Calculated properties

We ran DFT (r2SCAN) on a neutral Pt vacancy defect in Pt2Pd4B [Fddd, orthorhombic] (28-atom cell) and found that its average nearest-neighbor outward relaxation at the defect site is 0.030 Å and its maximum atomic displacement in the host lattice is 0.065 Å.

When neutral Zn on the Au site (15-fold site) in CaAu6Zn6 [P6/mmm, hexagonal] (39-atom cell) is calculated with DFT (r2SCAN), the average nearest-neighbor outward relaxation at the defect site is -0.039 Å and the maximum atomic displacement in the host lattice is 0.283 Å.